{"formula": "PtGeS4", "sg": "C2/m", "xc": "r²SCAN+rVV10 and r²SCAN", "frequency of the strongest IR mode [cm⁻¹]": 275, "integrated molar absorption coefficient of the strongest IR band [km/mol]": 358, "sum of IR intensities [km/mol]": 1455, "highest polar LO phonon frequency [cm⁻¹]": 354}
{"formula": "Al2GeTe4", "sg": "I-4", "xc": "r²SCAN+rVV10 and r²SCAN", "frequency of the strongest IR mode [cm⁻¹]": 316, "integrated molar absorption coefficient of the strongest IR band [km/mol]": 572, "sum of IR intensities [km/mol]": 1892, "highest polar LO phonon frequency [cm⁻¹]": 329}
{"formula": "calcium bismuth ruthenium oxide CaBiRuO6", "sg": "P-31c", "xc": "r²SCAN and HSE06", "frequency of the strongest IR mode [cm⁻¹]": 435, "integrated molar absorption coefficient of the strongest IR band [km/mol]": 4428, "sum of IR intensities [km/mol]": 8810, "highest polar LO phonon frequency [cm⁻¹]": 667}
{"formula": "Li2HfO3", "sg": "C2/c", "xc": "DFT-r2SCAN", "frequency of the strongest IR mode [cm⁻¹]": 206, "integrated molar absorption coefficient of the strongest IR band [km/mol]": 689, "sum of IR intensities [km/mol]": 5090, "highest polar LO phonon frequency [cm⁻¹]": 813}
{"formula": "calcite-type gallium orthoborate", "xc": "DFT-r2SCAN", "frequency of the strongest IR mode [cm⁻¹]": 1249, "integrated molar absorption coefficient of the strongest IR band [km/mol]": 2542, "sum of IR intensities [km/mol]": 4253, "highest polar LO phonon frequency [cm⁻¹]": 1421}
{"formula": "antipolar orthorhombic zirconium(IV) oxide", "xc": "DFT-r2SCAN", "frequency of the strongest IR mode [cm⁻¹]": 362, "integrated molar absorption coefficient of the strongest IR band [km/mol]": 849, "sum of IR intensities [km/mol]": 3802, "highest polar LO phonon frequency [cm⁻¹]": 798, "measured": "ZrO2 (fluorite, Fm-3m): zone-centre LO phonon 680 cm⁻¹"}
{"formula": "Bi4Te3Se3", "sg": "R3m", "xc": "r²SCAN+rVV10 and r²SCAN", "frequency of the strongest IR mode [cm⁻¹]": 73, "integrated molar absorption coefficient of the strongest IR band [km/mol]": 4011, "sum of IR intensities [km/mol]": 4739, "highest polar LO phonon frequency [cm⁻¹]": 166}
{"formula": "zinc manganese sulfide Zn4MnS5", "sg": "P3m1", "xc": "r²SCAN and HSE06", "frequency of the strongest IR mode [cm⁻¹]": 274, "integrated molar absorption coefficient of the strongest IR band [km/mol]": 922, "sum of IR intensities [km/mol]": 2637, "highest polar LO phonon frequency [cm⁻¹]": 349}
{"formula": "strontium bismuth telluride SrBi2Te4", "sg": "R-3m", "xc": "r²SCAN+rVV10 and r²SCAN", "frequency of the strongest IR mode [cm⁻¹]": 98, "integrated molar absorption coefficient of the strongest IR band [km/mol]": 884, "sum of IR intensities [km/mol]": 2049, "highest polar LO phonon frequency [cm⁻¹]": 169}
{"formula": "copper zirconium titanium oxide CuZrTiO5", "sg": "P212121", "xc": "r²SCAN and HSE06", "frequency of the strongest IR mode [cm⁻¹]": 575, "integrated molar absorption coefficient of the strongest IR band [km/mol]": 1437, "sum of IR intensities [km/mol]": 10173, "highest polar LO phonon frequency [cm⁻¹]": 830}
{"formula": "magnesium zinc fluoride MgZn2F6", "sg": "P42/mnm", "xc": "DFT-r2SCAN", "frequency of the strongest IR mode [cm⁻¹]": 428, "integrated molar absorption coefficient of the strongest IR band [km/mol]": 605, "sum of IR intensities [km/mol]": 2170, "highest polar LO phonon frequency [cm⁻¹]": 554}
{"formula": "KInGe2O6", "sg": "C2/c", "xc": "DFT-r2SCAN", "frequency of the strongest IR mode [cm⁻¹]": 717, "integrated molar absorption coefficient of the strongest IR band [km/mol]": 1052, "sum of IR intensities [km/mol]": 5880, "highest polar LO phonon frequency [cm⁻¹]": 903}